MnRuRhGe (F-43m), -3% biaxial strain in the (001) plane | GGA-PBEsol | net magnetization: 1.00 μB per atom